Simulation summary

free-standing HfO2 slab (parent phase: monoclinic P21/c, orientation: (-111), cation layers: 6), bare, doped with 1 La for Hf and 1 F for O per 44 Å² cell, dopants in the outermost cation layer by r2SCAN+rVV10 (remark: not checked against measurements) -> average effective coordination number of La 5.9, mean distance from La to its bonded neighbours 2.390 Å, average Bader charge of La 2.18 e, mean number of cations bound to F 2, mean distance from F to its bonded neighbours 2.170 Å, average Bader charge of F -0.78 e